Computed values

Q: What does r2SCAN meta-GGA give for a Ga atom (neighbours O at 1.80, 1.89 and 1.99 Å; H at 1.59 Å; nearest metal Zn at 3.20 Å; 1.59 Å from the defect) at an O vacancy holding one H (charge -1; as H on metal; the missing O was bonded to 2 In, 1 Ga and 1 Zn; nearest metals Ga at 1.7 Å, Zn at 2.6 Å, In at 2.6 Å, In at 3.0 Å and Zn at 3.4 Å) in amorphous InGaZnO4 of low density (4.75 g/cm³) (remark: not checked against measurements; a learned potential made the glass; it may ionize in a larger cell; metals trap two of the electrons, and in HSE06 such forms are almost never as stable as charge +1; includes a lasting rearrangement of the glass; without the cell's charged background, about 0.2 eV higher per unit of positive charge; with the core hole its sign may differ)?
A: The initial-state Ga 1s core-level shift (CLS) from the mean Ga binding energy in the defect-free film is -0.05 eV and the initial-state Ga 1s core-level binding energy shift relative to the same atom in the defect-free structure is -0.40 eV.